Calculated properties

When Zn at the coincidence interface of Cu(111) with N-terminated wurtzite AlN(000-1) (substituting on the most compressed Cu site, one solute atom per 0.72 nm², matched at 13:9 surface cells, rotated by 13.9°, AlN strained by -2.2% and -2.2%) is calculated with r2SCAN (remark: not checked against measurements; an idealized interface, with no sites tried inside the AlN; the cell's two interfaces act on each other across the thin layer), the energy change on moving the solute from a substitutional site in bulk Cu to the segregation site is -0.06 eV. We ran rev-vdW-DF2 on the band of the torsion of CH3 bonded to N (the lower in wavenumber of 2 such; 2 modes per cell) at the reacting site after the step Ta(NMe2)5 → Ta(NMe2)4* + NMe2* on Ru(0001) (clean) (cell area 1.0 nm²) (remark: not checked against measurements; the product may have lower forms) and found that its absolute IR intensity A per cell (E-field perpendicular to the surface) is 0.7 km/mol. We ran PBEsol (partly with r2SCAN force constants) + T-matrix and Boltzmann transport on the aluminum interstitial ($\mathrm{Al_{i}}$) in zinc blende BN ([defect] = 1×10²⁰ cm⁻³, q = +1, ignoring scattering from mobile carriers) (remark: the same calculation in r2SCAN missed its lab check on dopants that give free carriers; the defect's scattering is probably a little low; from a small supercell, whose images affect the defect strongly) and found that its lattice thermal conductivity at room temperature with defect scattering from force-constant changes only (defect mass neglected) is 241 W/(m K). When an O atom (bonded to 2 Ga and 1 Zn; to 1 Ga and 2 Zn without the defect; 3.64 Å from the defect) at an O vacancy holding one H (charge +1; as H on metal; the missing O was bonded to 1 In, 1 Ga and 1 Zn; nearest metals Zn at 1.9 Å, In at 2.2 Å, In at 3.0 Å, Zn at 3.1 Å and Zn at 3.1 Å) in amorphous In-Ga-Zn oxide (In:Ga:Zn = 2:1:3) is calculated with LAK on r2SCAN geometries (remark: such values missed their lab check; a learned potential made the glass; includes a lasting rearrangement of the glass), the C_Q(¹⁷O) is 5.39 MHz. When the ruthenium interstitial ($\mathrm{Ru_{i}}$) in C (Fd-3m) (ground-state configuration along the migration path) is calculated with PBEsol (remark: a rival form or path lies close; the same calculation in r2SCAN missed its lab check), the V$_{rel}$ (q = 0) is 21.7 Å³. When the encounter complex in the gas-phase protolytic reaction of BBr$_2$OCH$_3$ with CH$_3$OH yielding BBr(OCH$_3$)$_2$ and HBr (total electron spin 0) is calculated with ωB97M-V//ωB97X-D3(BJ) (remark: not checked against measurements), the 298 K enthalpy referenced to the isolated reactants is -34.0 kJ mol⁻¹. We ran HSE06 on r2SCAN geometries on a Ga atom (bonded to 4 O; 3.23 Å from the defect) at an O vacancy (charge 0; the missing O was bonded to 2 Ga and 1 Zn; nearest metals Zn at 1.6 Å, Ga at 1.7 Å, Ga at 2.4 Å, Ga at 3.1 Å and Ga at 3.2 Å) in non-crystalline Ga-Zn oxide of metal composition Ga:Zn = 2:1 (remark: such values missed their lab check; a learned potential made the glass) and found that its ⁷¹Ga quadrupolar coupling constant C_Q is 14.8 MHz. When gaseous SiEt2Cl2 (name: dichlorodiethylsilane) is calculated with binary-encounter-Bethe (BEB) theory on G0W0 levels//ωB97X-D3(BJ) (remark: not checked against measurements), the total electron-impact ionization cross section at 12 eV is 0.262 Å², the total electron-impact ionization cross section at 15 eV is 2.58 Å², the total electron-impact ionization cross section at 20 eV is 7.83 Å², the total electron-impact ionization cross section at 30 eV is 15.2 Å², the total electron-impact ionization cross section at 50 eV is 20.9 Å² and the total electron-impact ionization cross section at 70 eV is 21.8 Å². We ran rev-vdW-DF2 on r2SCAN+rVV10 geometries on the reaction In-O + HBr → In-Br + H-O of one molecule with one In-O bond in amorphous InGaZnO4 (at one 2.09 Å bond picked for a low transition state, with the attacked In bonded to 5 O, and the leaving O to 1 Zn and 2 In at angles of 93° and 132° to the bond) (remark: the same calculation in r2SCAN+rVV10 missed its lab check on reaction energies; a learned potential made the glass; other bonds change too; the search is unsure in glasses with a metal; the molecule falls apart with no barrier; includes a lasting rearrangement of the glass) and found that its energy change on reaction, starting from the free gas and the gas-free glass (negative when favoured) is 0.08 eV. We ran r2SCAN+rVV10 on the band of the N-C stretch of CH2 bonded to C and N (mixed with the N-C stretch of CH3 bonded to N; one mode per cell) at the reacting site after the step (O)2Hf(NEtMe)2* + H2O → (O)2Hf(NEtMe)(OH)* + HNEtMe (earlier: Hf(NEtMe)4 binds at O-H and loses NEtMe as HNEtMe, then the grafted group loses NEtMe as HNEtMe to another O-H) on amorphous SiO$_2$ surface with 4.1 OH groups per nm² (cell area 1.5 nm²) (remark: not checked against measurements; one small patch, and a learned potential made the glass; the product may have lower forms) and found that its absolute IR intensity A per cell (E-field perpendicular to the surface) is 0.7 km/mol. We ran ωB97M-V without VV10//ωB97X-D3(BJ) on gaseous S(NEtMe)2 (name: bis(ethylmethylamido)sulfur) (remark: not checked against measurements) and found that its isotropic static electronic polarizability is 17.2 Å³. We ran RPBE on InN (P6$_3$mc) (wurtzite phase, under uniaxial tensile stress in the [10-10] direction) and found that its σ$_{true}$ (tension, ε = 1%) is 1.45 GPa, its σ$_{true}$ (tension, ε = 2.5%) is 3.66 GPa, its σ$_{true}$ (tension, ε = 5%) is 7.29 GPa, its σ$_{true}$ (tension, ε = 7.5%) is 10.8 GPa, its σ$_{true}$ (tension, ε = 10%) is 13.9 GPa and its σ$_{true}$ (tension, ε = 12.5%) is 16.8 GPa. When Si at the C site near the SiO$_2$/polar 4H-SiC interfaces, model no. 3 (5.8 Å into 4H-SiC from interface 2 (C face, (000-1), 4H-SiC/SiO$_2$), site bonded to 4 Si) is calculated with HSE06 (remark: one site in one model), the net magnetic moment (spin only) in charge state +2 is 0.00 μ_B, the d(Si–Si), shortest bond of the Si atom, q = +2 is 2.162 Å and the IAO charge of the Si atom, charge state +2 is 0.01 e. We ran HSE06 on r2SCAN+rVV10 geometries on an O-site vacancy at the (100)-plane 180° domain wall in Pca2₁ orthorhombic ZrO$_2$ (DW with inverted tetragonal pattern and registered polar layers, defect charge 0, at (0.25, 0.25, 0.25) in non-polar parent-cell coordinates, 4c-O site, wall area per defect 51 Å²) (remark: not checked against measurements) and found that its defect–wall interaction energy, with attraction counted as positive is 0.118 eV and its abs(ΔE) between the two domains is 0.004 eV. When In on Si's site next to interstitial Ni in diamond cubic Si (Fd-3m) (net spin 0 μB at charge +1 and 1 μB at charge 0) is calculated with HSE06, the (0/+1) donor level above the valence band is 0.11 eV and the (0/+1) donor level below the conduction band is 1.03 eV. We ran HSE06 on r2SCAN geometries on an O atom (bonded to 4 In; 3.56 Å from the defect) (the lower in coupling of 2 such) at an O vacancy (charge 0; the missing O was bonded to 2 In and 1 Ga; nearest metals In at 1.9 Å, In at 2.1 Å, Ga at 2.1 Å, In at 3.4 Å and In at 3.5 Å) in non-crystalline In-Ga oxide of metal composition In:Ga = 3:1 (remark: such values missed their lab check; a learned potential made the glass; it may ionize in a larger cell) and found that its C_Q(¹⁷O) is -2.53 MHz. We ran rev-vdW-DF2 on N$_2$H$_4$* → NH$_2$NH* + H* on Mo(110) precovered with 2.9 (CH$_3$)$_3$CN/nm² (surface cell area 1.75 nm²) (remark: this method missed its lab check on clean surfaces' barriers; any barrier to entering the layer is left out) and found that its TS energy vs. gas-phase reactant is -0.63 eV. When Pd-substituted Rh(111) (one host atom replaced in the top layer) is calculated with RPBE on rescaled rev-vdW-DF2 geometries (remark: the same calculation in rev-vdW-DF2 missed its lab check on pure metals), the E$_{sub}$ (Pd replacing Rh, solid Pd and Rh as references) is -0.17 eV and the energy change on moving the impurity to this site from an equivalent site 4.3 Å below the surface is -0.48 eV. When the adsorbed product of the step O-H* + ZrCp(NMe2)3 → O-Zr(C5H5)(NMe2)2* + HNMe2 on (-111)-oriented monoclinic HfO$_2$ after surface hydroxylation (2.3 × 10¹⁴ terminal and 2.3 × 10¹⁴ bridging OH groups/cm²) (adsorbed at a surface density of 0.76 × 10¹⁴ per cm²) is calculated with r2SCAN on r2SCAN+rVV10 geometries (remark: the product may have lower forms), the ΔE$_{vac}$ (adsorbate-covered minus adsorbate-free surface) is -0.53 eV. When the band of the C-C stretch of CH3 bonded to C (mixed with the rock of CH3 bonded to C; the higher in wavenumber of 2 such; 2 modes per cell) at the reacting site after the step AsH2C(CH3)3(g) → AsHC(CH3)3* + H* (at two bonded surface atoms (bare Al and bare As)) on clean AlAs(110) slab (cell area 1.4 nm²) is calculated with rev-vdW-DF2 (remark: not checked against measurements; the product may have lower forms), the absolute IR intensity A per cell (E-field perpendicular to the surface) is 0.6 km/mol. When an O atom (bonded to 4 Zn; 3.11 Å from the defect) at an O vacancy with one H 3.4 Å away (charge -1; as H on metal; the missing O was bonded to 1 Ga and 2 Zn; the metals nearest to the vacant site are Zn at 1.6 Å, Zn at 1.7 Å, Zn at 2.1 Å, Zn at 2.2 Å and Zn at 3.3 Å) in non-crystalline In–Ga–Zn oxide with [In]:[Ga]:[Zn] = 1:1:4 is calculated with LAK on r2SCAN geometries (remark: such values missed their lab check; a learned potential made the glass; it may ionize in a larger cell; metals trap two of the electrons, and in HSE06 such forms are almost never as stable as charge +1; includes a lasting rearrangement of the glass), the C_Q(¹⁷O) is 3.12 MHz. When a W atom (bonded to 6 F, and to N of the surface) of intact adsorbed WF6 on clean (10-10)-oriented GaN surface (adsorbed at a surface density of 1.01 × 10¹⁴ per cm²) is calculated with r2SCAN ΔSCF on r2SCAN+rVV10 geometries (remark: not checked against measurements; partly dissociated, with a bond stretched by over 18%; less sure for a transition metal in a compound), the W 4f7/2 binding-energy shift excluding final-state relaxation, relative to W coordinated to 6 F in gaseous WF$_6$ is -1.51 eV. When the gas-phase protolysis Ti(N(CH3)2)3Cp + HCOOH → Ti(N(CH3)2)2(HCOO)Cp + HN(CH3)2 is calculated with transition-state theory with Eckart tunneling on PBE0-D3(BJ)//ωB97X-D3(BJ) (remark: the same calculation in ωB97M-V missed its lab check on rates; a lower saddle may exist; overstated, as the saddle lies below the reactants), the common logarithm of the high-pressure limiting rate coefficient in cm³ molecule⁻¹ s⁻¹ at 100 °C is -9.9, the common logarithm of the high-pressure limiting rate coefficient in cm³ molecule⁻¹ s⁻¹ at 200 °C is -11.1, the common logarithm of the high-pressure limiting rate coefficient in cm³ molecule⁻¹ s⁻¹ at 300 °C is -12.0 and the common logarithm of the high-pressure limiting rate coefficient in cm³ molecule⁻¹ s⁻¹ at 400 °C is -12.6. When erbium-doped HfO$_2$ in the polar Pca2_1 phase, Er on 6.25% of cation sites with compensating V_O on 1.56% of O sites ((001) film, +2% biaxial strain, Hf$_{30}$Er$_2$O$_{63}$ SQS cell, homogeneous polarization switching with polar and spacer layers interchanged) is calculated with r2SCAN+rVV10 (remark: not checked against measurements; the path passes a structure below both polar states; probably an upper bound), the barrier height for polarization switching is 21.4 meV per formula unit.